Task: estimate the r2SCAN's bands fitted to HSE06's (with spin-orbit coupling) result for NaCuSe2 (Pnnm) (temperature: 600, bands: hse06, carriers: holes, doping: 19).
Answer: band gap of the bands used, in HSE06 with spin-orbit coupling 0.79 eV

Q: What does r2SCAN's bands fitted to HSE06's (with spin-orbit coupling) give for olivine-type Mg₂SiS₄ (Pnma, #62)?
A: The band gap of the bands used, in HSE06 with spin-orbit coupling is 4.03 eV.

Task: estimate the r2SCAN's bands fitted to HSE06's (with spin-orbit coupling) result for BaSiN₂ (Cmce, #64).
Answer: band gap of the bands used, in HSE06 with spin-orbit coupling 4.14 eV

Task: estimate the r2SCAN's bands fitted to HSE06's (with spin-orbit coupling) result for ZnTeO₄ (P2/c, #13).
Answer: band gap of the bands used, in HSE06 with spin-orbit coupling 2.72 eV

Q: What does r2SCAN's bands fitted to HSE06's (with spin-orbit coupling) give for chalcopyrite CuGaTe2 (I-42d)?
A: The band gap of the bands used, in HSE06 with spin-orbit coupling is 1.18 eV.

Q: What does r2SCAN's bands fitted to HSE06's (with spin-orbit coupling) give for Ba₃In₂O₆ (I4/mmm, #139)?
A: The band gap of the bands used, in HSE06 with spin-orbit coupling is 2.10 eV.

Task: estimate the r2SCAN's bands fitted to HSE06's (with spin-orbit coupling) result for zinc-blende cadmium sulphide (temperature: 300, bands: hse06, carriers: holes, doping: 19).
Answer: band gap of the bands used, in HSE06 with spin-orbit coupling 2.12 eV

Q: What does r2SCAN's bands fitted to HSE06's (with spin-orbit coupling) give for HgGa₄As₄Se (R3m, #160)?
A: The band gap of the bands used, in HSE06 with spin-orbit coupling is 0.90 eV.

Task: estimate the r2SCAN's bands fitted to HSE06's (with spin-orbit coupling) result for orthorhombic BeSiN2 (Pna21).
Answer: band gap of the bands used, in HSE06 with spin-orbit coupling 6.51 eV

Task: estimate the r2SCAN's bands fitted to HSE06's (with spin-orbit coupling) result for Bi4CdSe7 (P-3m1).
Answer: band gap of the bands used, in HSE06 with spin-orbit coupling 0.23 eV

Q: What does r2SCAN's bands fitted to HSE06's (with spin-orbit coupling) give for Bi2Te2S (R-3m)?
A: The band gap of the bands used, in HSE06 with spin-orbit coupling is 0.42 eV.

Q: What does r2SCAN's bands fitted to HSE06's (with spin-orbit coupling) give for Sr₄SbI₅ (C2/m, #12)?
A: The band gap of the bands used, in HSE06 with spin-orbit coupling is 2.09 eV.

Task: estimate the r2SCAN's bands fitted to HSE06's (with spin-orbit coupling) result for HgZn3S4 (Pmn21).
Answer: band gap of the bands used, in HSE06 with spin-orbit coupling 2.38 eV

Q: What does r2SCAN's bands fitted to HSE06's (with spin-orbit coupling) give for NaCl-type strontium selenide?
A: The band gap of the bands used, in HSE06 with spin-orbit coupling is 2.92 eV.

Q: What does r2SCAN's bands fitted to HSE06's (with spin-orbit coupling) give for CsAgCl₄ (C2/c, #15)?
A: The band gap of the bands used, in HSE06 with spin-orbit coupling is 2.13 eV.

Task: estimate the r2SCAN's bands fitted to HSE06's (with spin-orbit coupling) result for SbS2 (P21).
Answer: band gap of the bands used, in HSE06 with spin-orbit coupling 1.67 eV